Hf4C3N (P4/mmm), O substituting for N, under +1.6% of biaxial strain in the (001) plane, 1 in 4 | DFT-PBE (remark: doubtful) | energy of substitution -1.71 eV
trigonal Sn3Ge2Si (P3m1), P on the Ge site (P_Ge) (next to 4 Sn), 25% P doping | DFT-PBE | cell parameter a 4.391 Å | cell length c 10.47 Å | doped-site bond distance d_avg, averaged over the 4 nearest neighbours 2.628 Å | lattice volume change on a per-atom basis -0.049 %
tetragonal CuPtHf2 (P4/mmm) | DFT-PBE | average volume per atom 17.8 Å³/atom
tetragonal AGS, (110) slab, 4.0 Å thin film | DFT (LDA) | E_vac − E_CBM 4.04 eV